DFT results

SiH3Cl adsorbed on the α-quartz SiO2 (0001) surface (9.7 geminal silanols nm⁻²), associative (non-dissociative) adsorption at 0.70 nm⁻² | r2SCAN+rVV10 | minimum nonbonded Si(ads)···O(surf) distance 3.16 Å | largest Δd(Si-Cl) on adsorption 0.011 Å | largest Δd(Si-H) on adsorption -0.001 Å
SiH4/Si(100)-(2×1) with OH and H on opposite ends of each dimer and every OH on the same side of the row, associative (non-dissociative) adsorption at 0.85 nm⁻² | r2SCAN+rVV10 | minimum nonbonded Si(ads)···O(surf) distance 2.97 Å | largest Δd(Si-H) on adsorption 0.007 Å